DFT results

B3LYP predicts that L21-AlTiNi2 has a net moment of 0.1 μB/atom.
r²SCAN+D4 predicts that SnCoCu2S4 (space group I-42m, #121) (remark: in its own antiferromagnetic order) has a net moment of 0.0 μB/atom.
PBE+D3 gives inverse spinel TiFe2O4 (space group Imma, #74) (remark: D3 may have made this false) a net moment of 0.0 μB/atom. As measured, TiFe2O4 (ulvöspinel, Fd-3m) has a saturation moment per atom of 0.029 μB (in a saturating field, approximate; weak net moment of a nominal antiferromagnet).
HSE06 gives green phase CuDy2BaO5 (remark: in its own antiferromagnetic order; 4f moments left out) a net moment of 0.0 μB/atom.
r²SCAN0 predicts that Ni3(BO3)2 (space group Pnnm) (remark: in its own antiferromagnetic order) has a net moment of 0.0 μB/atom.
r²SCAN+D3 predicts that UB4 (space group P4/mbm, #127) (remark: in its own antiferromagnetic order) has a net moment of 0.0 μB/atom.
revPBE gives MoOCl2 (space group C2/m, #12) (remark: it relaxed far from the starting structure) a net moment of 0.0 μB/atom.
BLYP gives rutile MnF2 (space group P42/mnm) (remark: in its own antiferromagnetic order) a net moment of 0.0 μB/atom.
HSE06+D3 gives Co4Nb2O9 (space group P-3c1) (remark: D3 may have made this false; in its own antiferromagnetic order) a net moment of 0.0 μB/atom.
r²SCANh predicts that Au2V (space group Cmcm, #63) (remark: in its own antiferromagnetic order) has a net moment of 0.0 μB/atom.
HSEsol gives magnesiochromite (Cr2MgO4) (remark: in its own antiferromagnetic order) a net moment of 0.0 μB/atom.
PBE0 predicts that MoCeO4Cl (space group Pc, #7) (remark: in its own antiferromagnetic order) has a net moment of 0.0 μB/atom.